* rhombohedral CsNdTe2 (R-3m), (10-11) surface, outermost layer a half layer of Cs, subsurface Te, from the bulk band edges: r2SCAN+rVV10 (remark: 4f levels left out) electron affinity 2.70 eV
* tetragonal neptunium(IV) chloride (I4_1/amd), (101) surface, outermost layer Cl, subsurface Cl and 2 Cl, from the bulk band edges: r2SCAN+rVV10 electron affinity 6.50 eV
* monoclinic KErW (C2/c), (001) surface, outermost layer O, subsurface O, O and O, from the bulk band edges: r2SCAN (remark: 4f levels left out) electron affinity 3.78 eV
* 14H-carborundum, (11-20) surface, outermost layer SiC, subsurface SiC, from the bulk band edges: r2SCAN electron affinity 3.96 eV; vs observed: SiC (4H, P63mc): electron affinity 3.2 eV
* monoclinic trisilver phosphate (C2/c), (11-1) surface, outermost layer a half layer of Ag, subsurface O, from the bulk band edges: HSE06 electron affinity 4.70 eV
* luzonite-type In0.75Ga0.25As (P-43m), (210) surface, outermost layer a half layer of InGa, subsurface As, from the bulk band edges: HSE06 electron affinity 4.41 eV
* hexagonal dysprosium hexacyanocobaltate(III) (P6_3/mmc), (0001) surface, outermost layer a half layer of Co, subsurface 3 C, from the bulk band edges: HSE06 (remark: 4f levels left out) electron affinity 2.53 eV
* monoclinic Ca3Ga2P4 (C2/c), (110) surface, outermost layer P, subsurface Ga, from the bulk band edges: r2SCAN electron affinity 2.60 eV
* monoclinic Ba2SrTeO6 (C2/m), (11-1) surface, outermost layer O, subsurface SrTeO2, from the bulk band edges: HSE06 electron affinity 0.68 eV
* H-type lanthanum pyrosilicate (P-1), (001) surface, outermost layer O, subsurface O and LaO2, from the bulk band edges: r2SCAN electron affinity 0.84 eV
* NaInS2 (R-3m), (10-11) surface, ending in half a plane of Na over S, from the bulk band edges: HSE06 electron affinity 2.93 eV
* orthorhombic Sr5In2P6 (Pbam), (110) surface, outermost layer a half layer of Sr, subsurface P, from the bulk band edges: r2SCAN+rVV10 electron affinity 2.13 eV
* CdGaAsS (R3m), (11-20) surface, ending in CdGaAsS over CdGaAsS, from the bulk band edges: r2SCAN electron affinity 4.46 eV
* triclinic CuCr2O6 (P-1), (010) surface, outermost layer a half layer of Cu, subsurface O, from the bulk band edges: HSE06 electron affinity 5.09 eV
* orthorhombic lithium copper vanadate (Imma), (123) surface, outermost layer O, subsurface a half layer of Li, V, 2 O, O, O, LiCu2 and O, from the bulk band edges: r2SCAN electron affinity 6.05 eV
* double perovskite Ca2NiWO6, (001) surface, outermost layer a half layer of Ca2O2, subsurface 2 O, from the bulk band edges: HSE06 electron affinity 0.74 eV